Calculated properties

| Formula | Space group | Theory | Result |
|---|---|---|---|
| SrPdPtGa5 | Imm2 | r2SCAN | average Sr Bader charge 1.41 e; average Pd Bader charge -1.02 e; average Pt Bader charge -1.44 e; average Ga Bader charge 0.21 e |
| Er2YbS4 | Pnma | r2SCAN | average Er Bader charge 1.95 e; average Yb Bader charge 1.61 e; average S Bader charge -1.38 e |